N12 run on Cd₄BeS₅ (I4̄), at a pressure of 0.5 GPa finished: mean electronic relative permittivity = 5.663, long-wavelength refractive index (mean over directions) = 2.380, birefringence (extraordinary less ordinary index) = 0.010
DFT (PBEsol) run on Ca₄Ba₂SeS₅ (C2/m) finished: mean electronic relative permittivity = 5.263, long-wavelength refractive index (mean over directions) = 2.294
r2SCAN meta-GGA run on TlNaSeS₂ (Cc) finished: mean electronic relative permittivity = 6.610, long-wavelength refractive index (mean over directions) = 2.571
DFT (PBEsol) run on Ga₂BP₃ (Imm2) (remark: doubtful) finished: mean electronic relative permittivity = 10.87, mean lattice thermal conductivity at 300 K = 49.14 W/(m K), mean lattice thermal conductivity at 300 K with a single isotope of each element = 51.91 W/(m K), long-wavelength refractive index (mean over directions) = 3.298
DFT (PBEsol) run on BaAsH (R3m) (remark: doubtful) finished: mean electronic relative permittivity = 8.344, long-wavelength refractive index (mean over directions) = 2.889
r²SCAN+D4 run on CdZn₃O₂S₂ (C2), +2% biaxial strain parallel to (001) finished: mean electronic relative permittivity = 5.418, long-wavelength refractive index (mean over directions) = 2.328
EV93 run on AlY₃Sc₂N₆ (Cmmm) (remark: doubtful) finished: mean electronic relative permittivity = 10.43, long-wavelength refractive index (mean over directions) = 3.229
r²SCAN+D3(BJ)-ATM run on RbP₃ (I4/mcm) finished: mean electronic relative permittivity = 4.775, long-wavelength refractive index (mean over directions) = 2.185